Calculated properties

When the band of the O-H stretch of weakly hydrogen-bonded OH bonded to Hf and Si (one mode per cell) at the reacting site after the step Hf-O-H* + ZrCl4 → Hf-O-ZrCl3* + HCl (earlier: HfCl4 binds at O-H and loses Cl as HCl, then H2O replaces the grafted group's Cl with OH, releasing HCl (three times)) on α-cristobalite SiO2(101) surface with 4.9 single silanol groups per nm² (A_cell = 1.6 nm²) is calculated with r2SCAN+rVV10 (remark: not checked against measurements; the product may have lower forms), the IR band intensity per simulation cell (electric field along the surface normal) is 0.8 km/mol.